Calculated properties

Sc₃Pd₂ intermetallic in P4/mbm, No. 127 | BLYP (remark: doubtful: it includes the strain energy of another functional's geometry) | E_f -0.79 eV per atom
Rb₂NiBr₄Cl₂ in I4/mmm, No. 139 | r2SCAN | E_f -1.30 eV per atom
IrNi3Cu2 in P-3m1 | LDA (remark: doubtful: it includes the strain energy of another functional's geometry) | E_f 0.05 eV per atom
Mg₂CdZn₂Se₅ (magnesium cadmium zinc selenide) in Imm2, No. 44 | r2SCAN+D3(BJ) (remark: doubtful: it includes the strain energy of another functional's geometry) | E_f -1.05 eV per atom
MnFeNi₅Ga intermetallic in Amm2, No. 38 | rev-vdW-DF2 (remark: doubtful: it includes the strain energy of another functional's geometry) | E_f -0.11 eV per atom
Ta2W in I4/mmm | WC (remark: doubtful: it includes the strain energy of another functional's geometry) | E_f -0.07 eV per atom
Te₄O₆ClF₃ in P1, No. 1 | SevenNet-0+D3(BJ) (machine-learned potential) | E_f -1.37 eV per atom
Sn₂Pb₃Se₅S in C2/m, No. 12 | PBEsol | E_f -0.41 eV per atom
RbMgBi in P4/nmm | OFR2 | E_f -0.55 eV per atom
Ba₃SrTa₂O₉ (barium strontium tantalum oxide) in P3̄m1, No. 164 | r2SCAN | E_f -3.31 eV per atom
MgAuZn2 in I4/mmm | PET-MAD-S 1.6 (machine-learned potential) | E_f -0.28 eV per atom
MgAg₂SiTeS₃ in Cm, No. 8 | r2SCAN | E_f -0.64 eV per atom
SrBiO₂Cl in P2₁/m, No. 11 | r2SCAN+D4 | E_f -2.27 eV per atom
Ca₂AuAsO₆ in C2/m, No. 12 | LAK (remark: doubtful: it includes the strain energy of another functional's geometry) | E_f -1.99 eV per atom
boron subphosphide in R3̄m, No. 166 | WC (remark: doubtful: it includes the strain energy of another functional's geometry) | E_f -0.29 eV per atom; vs experimental value: formation enthalpy -129.7 kJ/mol (298 K, from white phosphorus; uncertainty up to 25 kcal/mol; assumed Debye temperature used, vapour equilibrium)
Cd₂Zn₃S₂Se₃ in Imm2, No. 44 | LDA (remark: doubtful: it includes the strain energy of another functional's geometry) | E_f -0.67 eV per atom
HfSeTe in Pm, No. 6, 2D sheet, 1L nanosheet | SevenNet-l3i5 (machine-learned potential) (remark: doubtful: it includes the strain energy of another functional's geometry) | E_f -1.08 eV per atom
Y₃PtAu₂In₃ intermetallic in P6̄2m, No. 189 | r2SCAN+SOC (remark: doubtful: it includes the strain energy of another functional's geometry) | E_f -0.99 eV per atom
Y₃PdAl₅ intermetallic in P6̄2m, No. 189 | r2SCAN+SOC | E_f -0.73 eV per atom
Y2CuGa in Fm-3m | r2SCAN+SOC | E_f -0.48 eV per atom
Co₄Hf₂Si₃Ge in Amm2, No. 38 | PBEsol (remark: doubtful: it relaxed to a cell whose proportions differ from the given one's by over 8%) | E_f -0.75 eV per atom
Pb6S5 in C2/m | PET-MAD-S 1.6 (machine-learned potential) | E_f -0.52 eV per atom
HfRh₂Al₅ intermetallic in I4/mmm, No. 139 | HSE06 (remark: doubtful: it includes the strain energy of another functional's geometry) | E_f -0.88 eV per atom
SrZnRhSn₂ intermetallic in P4/nmm, No. 129 | OFR2 (remark: doubtful: it includes the strain energy of another functional's geometry) | E_f -0.53 eV per atom
W4MoS7Se3 in Cm | PET-OMat-S+D3(BJ) (machine-learned potential) | E_f -0.84 eV per atom
Rb₅CuSb₂ (rubidium copper antimonide) in R3̄m, No. 166 | TPSS (remark: doubtful: it includes the strain energy of another functional's geometry) | E_f -0.33 eV per atom
In₅NAs₃Sb in Cm, No. 8 | PBEsol | E_f -0.04 eV per atom
Ta₄Te₅Se in Pm, No. 6 | PBEsol | E_f -0.39 eV per atom
cobalt distannide in I4/mcm, No. 140 | PBEsol | E_f -0.15 eV per atom
Co2Ni2InSb in P-6m2 | r2SCAN (remark: not the ground state; doubtful) | E_f 0.06 eV per atom
Sc₆IrSb₂ (scandium iridium antimonide) in P6̄2m, No. 189 | r2SCAN | E_f -0.90 eV per atom
VPd₂Ag intermetallic in P4/mmm, No. 123 | HSE06 (remark: doubtful: it includes the strain energy of another functional's geometry) | E_f -0.20 eV per atom